According to HSE12, the samarium nickel germanide SmNi2Ge2 in #139 has a magnetic moment per atom of 1.1 Bohr magnetons per atom.
At the r2SCAN level, the platinum cobalt nickel germanide PtCoNi2Ge4 in #6 shows an average DOS within approximately ±0.4 eV of the Fermi level of 0.326 states/eV per atom and a formation energy referenced to the Pm phases of PtNi3Ge4 and PtCo3Ge4 of -16.17 meV per atom.
At the r2SCAN level, Ba3Nb2CrO9 in P-3m1 shows a magnetic moment per atom of 0.1 Bohr magnetons per atom.
According to HSE06, a neutral tungsten vacancy defect in yttrium tungsten nitride YWN3 in #63 (supercell size: 30 atoms) (remark: doubtful) has a calculated widest band gap in the vicinity of the Fermi level of 0.656 eV.
At the r2SCAN level, neutral antisite hafnium on the titanium sublattice (site 1 of 3) in Ti5Hf2C2N5 in #12 (supercell size: 42 atoms) shows a mean radial displacement of the defect's first coordination shell (positive outward) of 0.035 Å and a displacement d_max of the most displaced host atom of 0.045 Å.
At the HSE06 level, the (11-20) surface plane of Ba-Ir-Pd-Ga compound BaIr2PdGa4 in #166 (8.5 Å thin film) shows a calculated VBM–CBM gap of 0.0 eV.
According to optPBE-vdW, the (100) surface of ThZn4 in I4/mmm (8.4 Å film) (remark: doubtful: it includes the strain energy of another functional's geometry) has a surface energy of 1.3 J/m2.
According to HSE06, the (001) surface plane of Co-Ga compound CoGa2 in #63 (6.9 Å thin film) has an average DOS within approximately ±0.2 eV of the Fermi level of 0.484 states/eV per atom.
At the r2SCAN level, the (001) surface of Mn2Pd3 in I4/mmm (15.5 Å film) (remark: not the ground state) shows a work function Φ of 4.6 eV.
According to r2SCAN, zinc substituting for aluminum in calcium lanthanum aluminum nitride Ca2LaAlN in #10 (on 1 of 6 sublattice sites) has an energy of substitution of 0.3 eV.
At the PBEsol level, cobalt substituting for chromium in chromium gallium carbide MAX phase (on 1 of 16 sublattice sites) shows an energy of substitution of 0.6 eV.
At the r²SCAN+rVV10 level, a two-dimensional (2D) nanosheet of NiRe2O8 (nickel perrhenate) in #164 (2-layer) shows a magnetic moment per atom of 0.2 Bohr magnetons per atom.
According to SG4, the (10-11) surface of Rh3Sn4 in R-3m (10.5 Å film) has a work function Φ of 4.2 eV.
According to HSE03, the (100) surface of FeRh2Sn in I4/mmm (4.1 Å film) (remark: doubtful: it includes the strain energy of another functional's geometry) has a surface energy of 1.8 J/m2.
According to LDA, the (0001) surface plane of Cu3Si (tricopper silicide) in #194 (6.1 Å thin film) (remark: doubtful) has an average DOS within approximately ±0.2 eV of the Fermi level of 0.345 states/eV per atom.
At the HSE06 level, the (010) surface plane of francium lithium arsenide FrLi2As in #59 (14.1 Å thin film) shows a surface energy of 0.3 J/m2.
At the r2SCAN level, indium substituting for aluminum in silver zinc aluminum telluride Ag2ZnAlTe4 in #82 (on 1 of 4 sublattice sites) shows an average DOS within approximately ±0.4 eV of the Fermi level of 0.509 states/eV per atom.
At the r2SCAN level, the (101) surface plane of titanium rhodium nickel boride Ti2Rh4Ni2B in #139 (8.8 Å thin film) shows a work function Φ of 5.2 eV.
At the HSE06 level, neutral antisite phosphorus on the gallium sublattice (site 2 of 2) in indium gallium phosphide In2GaP3 in #146 (vs. pure elements, 24 atoms/cell) (remark: doubtful: it includes the strain energy of another functional's geometry) shows a formation enthalpy of 3.1 eV.
At the LDA level, In2SiS in #115 shows a V/N of 26 Å³ per atom.
At the PBEsol level, a (010)-oriented Sc4AsTe4 surface in #12 (6.0 Å thin film) shows a work function Φ of 4.2 eV.
At the r2SCAN level, the (010) surface plane of Al2Te3 (aluminum telluride) in #9 (6.3 Å thin film) shows an electron affinity of 4.1 eV.
According to optB88-vdW, the (100) surface of Pd2Ni in I4/mmm (4.1 Å film) has a work function Φ of 4.8 eV.
According to HSE06, ruthenium substituting for cobalt (site 2 of 2) in calcium cobalt phosphide CaCo2P2 in #154 (on 1 of 12 sublattice sites) (remark: doubtful: it includes the strain energy of another functional's geometry) has an energy of substitution of -0.4 eV.